Sr3Bi2O (Pbam) / r²SCAN / net magnetic moment 0.00 μB per atom
Ca15Zn4BeO20 (P1) / r2SCANh / formation energy -2.80 eV per atom
PbSn3Mo4O16 (Pm) / r²SCAN / shear modulus 14 GPa / Young's modulus 33 GPa
Na3Y3HgO7 (R3) / HSE06 / net magnetic moment 0.00 μB per atom
trigonal Sc1 Te4 Zn2(0001) surface (P-3m1, No. 164) / r2SCAN+rVV10 / work function 6.22 eV
trigonal As1 Ca1 Ga1 Mg1 Si1 (P3m1, No. 156) / r²SCAN / density 3.57 g/cm³ / cohesive energy 3.51 eV/atom
orthorhombic Mg1 S2 Se1 Si1 (Cmc2<sub>1</sub>, No. 36) / QSGW / calculated band gap 4.48 eV
orthorhombic Ge1 Ni1 Ti1 (Pnma, No. 62), O interstitial defect / r²SCAN / binding energy of one added O atom 1.62 eV / volume that one added O atom takes up 9.0 Å³ / change of the cell's net moment with one O atom added 0.00 μB